First-principles data

| crystal | system | method | remark | result |
|---|---|---|---|---|
| hydroxylated alpha-Al₂O₃ (0001) surface with 15.3 bridging OH groups per square nanometre | reaction O-H* + Si(OEt)4 → O-Si(OEt)3* + EtOH (first ligand exchange), 1.37 nm² simulation cell | transition-state theory on ωB97M-V//r2SCAN+rVV10 | r2SCAN+rVV10 missed its lab check on barriers; a lower path may exist | log10 of the rate constant of crossing the barrier in s⁻¹ (from the adsorbed state, 100 °C) 1.0; log10 of the rate constant of crossing the barrier in s⁻¹ (from the adsorbed state, 200 °C) 3.5; log10 of the rate constant of crossing the barrier in s⁻¹ (from the adsorbed state, 300 °C) 5.1; log10 of the rate constant of crossing the barrier in s⁻¹ (from the adsorbed state, 400 °C) 6.3 |
| otherwise clean GaSb(110) surface | reaction CH3* → CH2* + H* (decomposition of an adsorbed fragment; the group's H moves to a surface Ga atom that is two bonds from its site, and its C atom bonds to a surface Sb atom that is bonded to its site) at two bonded surface atoms (Ga-CH3 and Sb-H), 1.58 nm² simulation cell | transition-state theory on rev-vdW-DF2//r2SCAN+rVV10 | r2SCAN+rVV10 missed its lab check on barriers; a structure isn't fully relaxed | log10 of the rate constant of crossing the barrier in s⁻¹ (400 °C) -8.5; log10 of the rate constant of crossing the barrier in s⁻¹ (550 °C) -4.6; log10 of the rate constant of crossing the barrier in s⁻¹ (700 °C) -1.9 |
| clean Ge(001)-(2×1) | reaction SnCl2(g) → SnCl2* (addition to dangling bonds; the Sn atom bridges the two sites) at neighbouring atoms of two dimers in one row (bare Ge and bare Ge), 2.56 nm² simulation cell | transition-state theory on RPBE//r2SCAN+rVV10 | r2SCAN+rVV10 missed its lab check on barriers; a barrierless path may exist; a lower path may exist; the saddle may be that of another motion | log10 of the rate constant of crossing the barrier in s⁻¹ (from the adsorbed state, 300 °C) 9.9; log10 of the rate constant of crossing the barrier in s⁻¹ (from the adsorbed state, 400 °C) 10.4; log10 of the rate constant of crossing the barrier in s⁻¹ (from the adsorbed state, 500 °C) 10.7 |
| β-Si3N4(0001) with 6.0 NH2 and 6.0 NH per nm² | reaction N-Zr(NH2)(NMe2)2* + NH3 → N-Zr(NH2)2(NMe2)* + HNMe2 (co-reactant's ligand exchange; following N-H* + Zr(NMe2)4 → N-Zr(NMe2)3* + HNMe2 and then N-Zr(NMe2)3* + NH3 → N-Zr(NH2)(NMe2)2* + HNMe2; the grafted Zr is bonded to one NH and one NH2 of the surface), 1.50 nm² cell | transition-state theory on HSE06-D3(BJ)//r2SCAN+rVV10 with a CCSD(T) cluster correction | r2SCAN+rVV10 missed its lab check on barriers; the products lie above the transition state | log10 of the rate constant of crossing the barrier in s⁻¹ (from the adsorbed state, 300 °C) 5.8; log10 of the rate constant of crossing the barrier in s⁻¹ (from the adsorbed state, 400 °C) 6.9 |
| Ru(10-10) with 1.1 O/nm² on the terrace | etch step *RuO3 + *O → RuO4(g) (the Ru is an adatom, and takes O from the terrace), in-plane supercell area: 0.92 nm2 | transition-state theory on rev-vdW-DF2//r2SCAN+rVV10 | not checked against measurements; a higher saddle may lie on the way; its electronic state is in doubt; r2SCAN+rVV10's magnetism here may be an artefact; the products lie above the transition state; the saddle may be that of another motion | log10 of the rate constant of crossing the barrier in s⁻¹ (25 °C) 1.7; log10 of the rate constant of crossing the barrier in s⁻¹ (250 °C) 6.5; log10 of the rate constant of crossing the barrier in s⁻¹ (600 °C) 9.0 |
| α-cristobalite SiO2(101) with 4.9 single silanols per nm² | reaction O-Ge(OMe)3* + H2O → O-Ge(OH)(OMe)2* + MeOH (co-reactant's ligand exchange; following O-H* + Ge(OMe)4 → O-Ge(OMe)3* + MeOH; the grafted Ge is bonded to one O of the surface), 1.63 nm² cell | transition-state theory on HSE06-D3(BJ)//r2SCAN+rVV10 with a CCSD(T) cluster correction | r2SCAN+rVV10 missed its lab check on barriers; a higher saddle may lie on the way; this method's largest rise lies between other states | log10 of the rate constant of crossing the barrier in s⁻¹ (from the adsorbed state, 300 °C) 4.7; log10 of the rate constant of crossing the barrier in s⁻¹ (from the adsorbed state, 400 °C) 5.9 |
| pristine Ta(110) surface | reaction Et* + H* → C2H6 (ligand's removal by adsorbed hydrogen; following C2H6 → Et* + H*), 1.23 nm² simulation cell | transition-state theory on r2SCAN+rVV10 | not checked against measurements | log10 of the rate constant of crossing the barrier in s⁻¹ (100 °C) -11.8; log10 of the rate constant of crossing the barrier in s⁻¹ (200 °C) -6.4; log10 of the rate constant of crossing the barrier in s⁻¹ (300 °C) -2.8; log10 of the rate constant of crossing the barrier in s⁻¹ (400 °C) -0.4 |
| clean Si(001)-2×1, strained by +3.0% in its plane | reaction S (adatom) + Si (top layer) → S (top layer) + Si (adatom) (an adatom's exchange into the top layer), 2.51 nm² cell | transition-state theory on HSE06-D3(BJ)//r2SCAN+rVV10 | not checked against measurements; a bare dimer is flat rather than buckled in some state; a lower path may exist; a structure isn't fully relaxed; on this stretched face a flat dimer may be lower; this method's largest rise lies between other states | log10 of the rate constant of crossing the barrier in s⁻¹ (from an intermediate, 400 °C) -4.1; log10 of the rate constant of crossing the barrier in s⁻¹ (from an intermediate, 600 °C) -0.1; log10 of the rate constant of crossing the barrier in s⁻¹ (from an intermediate, 800 °C) 2.4; log10 of the rate constant of crossing the barrier in s⁻¹ (from an intermediate, 1000 °C) 4.2 |
| clean GaN(10-10), strained by +1.5% in its plane | reaction NH3(g) → NH2* + H* (dissociative adsorption; NH2 goes to the Ga atom and H to the N atom) at two bonded surface atoms (bare Ga and bare N), 1.35 nm² cell | transition-state theory on r2SCAN+rVV10 | this method missed its lab check on barriers | log10 of the rate constant of crossing the barrier in s⁻¹ (from the adsorbed state, 700 °C) 9.6; log10 of the rate constant of crossing the barrier in s⁻¹ (from the adsorbed state, 900 °C) 10.2; log10 of the rate constant of crossing the barrier in s⁻¹ (from the adsorbed state, 1100 °C) 10.7 |
| H/Si/Ge(001)-2×1 with one Si layer at the top | reaction H* + H* → H2(g) (recombinative desorption) at neighbouring atoms of two dimers in one row (Si-H and Si-H), 2.56 nm² simulation cell | transition-state theory on rev-vdW-DF2//r2SCAN+rVV10 | r2SCAN+rVV10 missed its lab check on barriers | log10 of the rate constant of crossing the barrier in s⁻¹ (300 °C) -3.7; log10 of the rate constant of crossing the barrier in s⁻¹ (400 °C) -1.1; log10 of the rate constant of crossing the barrier in s⁻¹ (500 °C) 0.9 |
| hydroxylated β-Ga2O3(010), with 5.8 terminal OH and 5.8 bridging OH per nm² | reaction O-Sn(tBu)(NMe2)2* + H2O → O-Sn(tBu)(NMe2)(OH)* + HNMe2 (co-reactant's ligand exchange; following O-H* + Sn(tBu)(NMe2)3 → O-Sn(tBu)(NMe2)2* + HNMe2; the grafted Sn is bonded to one O and one OH of the surface), 1.37 nm² cell | transition-state theory on ωB97M-V//r2SCAN+rVV10 | r2SCAN+rVV10 missed its lab check on barriers; a higher saddle may lie on the way; a lower path may exist; the barrier may be largely the molecule's release from another site | log10 of the rate constant of crossing the barrier in s⁻¹ (from the adsorbed state, 300 °C) 4.1; log10 of the rate constant of crossing the barrier in s⁻¹ (from the adsorbed state, 400 °C) 5.5 |
| OH-covered bixbyite In₂O₃(111), bridging OH site density 3.4 per nm² | reaction O-H* + WF6 → O-WF5* + HF (first ligand exchange), 1.78 nm² simulation cell | transition-state theory on r2SCAN+rVV10 | this method missed its lab check on barriers; other bonds change too; the products lie above the transition state | log10 of the rate constant of crossing the barrier in s⁻¹ (from the adsorbed state, 100 °C) 1.4; log10 of the rate constant of crossing the barrier in s⁻¹ (from the adsorbed state, 200 °C) 3.8; log10 of the rate constant of crossing the barrier in s⁻¹ (from the adsorbed state, 300 °C) 5.4; log10 of the rate constant of crossing the barrier in s⁻¹ (from the adsorbed state, 400 °C) 6.5 |
| bare monoclinic HfO2(-111) | reaction TiCl3* → TiCl2* + Cl* (further dissociation; following TiCl4 → TiCl3* + Cl*; the grafted Ti is bonded to two O of the surface), 1.31 nm² cell | transition-state theory on RPBE//r2SCAN+rVV10 | not checked against measurements | log10 of the rate constant of crossing the barrier in s⁻¹ (100 °C) 11.8; log10 of the rate constant of crossing the barrier in s⁻¹ (200 °C) 11.9; log10 of the rate constant of crossing the barrier in s⁻¹ (300 °C) 12.0; log10 of the rate constant of crossing the barrier in s⁻¹ (400 °C) 12.1 |
| otherwise H-covered diamond(110) | reaction NH2* → NH* + H* (decomposition of an adsorbed fragment; the group's H moves to a surface C atom that is bonded to its site) at two bonded surface atoms (C-NH2 and bare C), computational cell spanning 1.07 nm^2 | transition-state theory on r2SCAN+rVV10 | this method missed its lab check on barriers | log10 of the rate constant of crossing the barrier in s⁻¹ (700 °C) 4.8; log10 of the rate constant of crossing the barrier in s⁻¹ (900 °C) 6.2; log10 of the rate constant of crossing the barrier in s⁻¹ (1100 °C) 7.2 |
| a-InGaZnO₄ (6.9 OH/nm²) | reaction O-H* + SiH2Cl2 → O-SiH2Cl* + HCl (first ligand exchange), computational cell spanning 1.16 nm^2 | transition-state theory on rev-vdW-DF2//r2SCAN+rVV10 | r2SCAN+rVV10 missed its lab check on barriers; a higher saddle may lie on the way; one patch of a glass that a learned potential made | log10 of the rate constant of crossing the barrier in s⁻¹ (from the adsorbed state, 300 °C) 8.2; log10 of the rate constant of crossing the barrier in s⁻¹ (from the adsorbed state, 400 °C) 9.0 |
| a-ZrF₄ | ligand transfer F* + AlCl(CH3)2 → Cl* + AlF(CH3)2, which hands Cl to a top Zr atom (originally bonded to 6 F), in-plane supercell area: 1.39 nm2 | transition-state theory on HSE06-D3(BJ)//r2SCAN+rVV10 | r2SCAN+rVV10 missed its lab check on barriers; a higher saddle may lie on the way; a lower path may exist; one site of one small amorphous model; the products lie above the transition state | log10 of the rate constant of crossing the barrier in s⁻¹ (from the adsorbed state, 150 °C) 7.3; log10 of the rate constant of crossing the barrier in s⁻¹ (from the adsorbed state, 250 °C) 8.5; log10 of the rate constant of crossing the barrier in s⁻¹ (from the adsorbed state, 350 °C) 9.3 |